Simulation summary

With PBEsol, we obtain for Mo incorporated on the Nb sublattice (15-fold site) in Cu$_3$Nb$_4$ (#65) (1 in 16) an energy of substitution of 0.42 eV.
With MACE-MPA-0+D3(BJ) (machine-learned potential), we obtain for In$_3$Ru (#136) a V/N of 22.1 Å³/atom.
Calculations on C incorporated on the O sublattice (site 1 of 5) in triclinic CaGe$_2$O$_5$ (1 in 20) with HSE06 yield a calculated largest energy gap near the Fermi level of 3.077 eV, a calculated occupied-unoccupied gap of 3.077 eV, a total spin magnetic moment of the cell of 2 μB and a maximum spin magnetic moment on a single atom of 1.130 μB.
With HSE06, we obtain for Pt incorporated on the Ga sublattice in CGaNb$_2$ MAX phase (#194) (1 in 8) a density of states N(E) averaged over approximately E$_F$ ± 0.4 eV of 0.304 states/eV per atom.
Calculations on CdHg2Mg2S4Se (Imm2) with r2SCAN-L (remark: doubtful: it includes the strain energy of another functional's geometry) yield a formation energy per atom of -0.73 eV/atom.
With r2SCAN, we obtain for the ordered Si$_{0.5}$Ge$_{0.25}$Sn$_{0.25}$ (100) surface (#40) (10.0 Å film, hydrogen-capped) an ionization potential (IP) of 4.60 eV.
Calculations on Al$_2$Se$_5$ (#12) with HSE06+D3 yield an average interlayer spacing of 6.488 Å.
Calculations on Ba2SrS3 (P-3m1) with AM05 yield an elastic stiffness c13 of 32.62 GPa, an elastic stiffness c33 of 74.99 GPa, an elastic stiffness c44 of 36.01 GPa, a Hill-averaged Poisson ratio of 0.249, a longitudinal wave velocity of the polycrystalline aggregate of 4.493 km/s and an isotropic aggregate V$_S$ of 2.597 km/s.
With PBEsol, we obtain for CdPbSe$_4$Zn$_2$ (#82) a bulk elastic modulus of 51 GPa.
Calculations on the SeSr$_3$Te$_2$ (001) surface (#71) (6.9 Å film) with HSE06 yield a calculated VBM–CBM gap of 1.73 eV.
With r2SCAN, we obtain for neutral O in an interstitial position in ordered Ge$_{1.5}$Si$_{3.5}$C (#156) (36-atom cell, from the pure elements) (remark: doubtful: the cells may differ in a second way, such as a distortion that only some of them made, so their differences needn't come from the stated change) a defect formation enthalpy ΔH$_f$ of -3.19 eV.
With HISS, we obtain for a neutral O-site vacancy (next to 1 Mn and 2 Pt) in a sheet of MnO$_8$Pt$_3$ (36-atom cell) (remark: not the ground state) an E$_{vac}$ − E$_{CBM}$ of 7.01 eV.
With PBEsol, we obtain for a neutral Hf vacancy (site 1 of 2) in Hf2Zr2TiN5 (I4mm) (50-atom cell, from the pure elements) a defect formation enthalpy ΔH$_f$ of 2.42 eV.
Calculations on NbPdTi$_2$ (#123) with HSE06 yield a calculated VBM–CBM gap of 0.00 eV.
With LDA, we obtain for an ultrathin sheet of MnS$_6$Ta$_2$ (#12) (1 layer) a magnetization M of 0.13 μB/atom.
Calculations on AuBiSn (#156) with PET-OMat-S (machine-learned potential) yield a Hill shear modulus of 7.28 GPa, a Young's modulus (Voigt–Reuss–Hill average) of 20.66 GPa, an elastic stiffness c11 of 55.75 GPa, an elastic stiffness c12 of 33.28 GPa, an elastic stiffness c13 of 39.21 GPa and an elastic stiffness c33 of 47.03 GPa.
Calculations on PtTe (P42/mmc) with PBEsol yield a formation energy per atom of -0.18 eV/atom.
Calculations on the FeZn$_4$Zr$_5$ (110) surface (#123) (9.2 Å film) with r2SCAN yield a density of states N(E) averaged over approximately E$_F$ ± 0.2 eV of 0.568 states/eV per atom, a spin polarisation in the vicinity of the Fermi level of -7.51 % and a maximum spin magnetic moment on a single atom of 2.197 μB.
With PET-MAD-S 1.6 (machine-learned potential), we obtain for Zn incorporated on the Ga sublattice (next to 4 Cu, 9 Ga and 1 Sc) in Cu$_5$Ga$_7$Sc (#8) (1 in 14) an energy of substitution of -0.06 eV.
With r2SCAN+SOC, we obtain for a neutral Pd-site vacancy (next to 10 Pd and 2 Y) in Pd$_7$Y (#225) (32-atom cell, Pd-rich) (remark: doubtful: it includes the strain energy of another functional's geometry) a defect formation enthalpy ΔH$_f$ of 1.20 eV.
With HSE06, we obtain for a neutral Ta-site vacancy (site 4 of 4) in C$_8$Ta$_7$V (#2) (32-atom cell) a density of states N(E) averaged over approximately E$_F$ ± 0.4 eV of 0.258 states/eV per atom.
Calculations on the KPZn (11-20) surface (#187) (12.1 Å film) with PBEsol yield an ionization potential (IP) of 3.72 eV.
Calculations on neutral antisite Ga on the Al sublattice in ordered In$_{0.4}$Ga$_{0.2}$Al$_{0.4}$N (#119) (50-atom cell) with r2SCAN yield an average outward displacement of the defect's nearest neighbors of 0.054 Å and a largest displacement magnitude among host-lattice atoms of 0.057 Å.
Calculations on a (001)-oriented film of Al$_2$NiPd$_6$ (about 12 Å thick ({110} on the underlying tetragonal axes), with In for the outermost Al) with HSE06 yield a density of states N(E) averaged over approximately E$_F$ ± 0.2 eV of 0.338 states/eV per atom.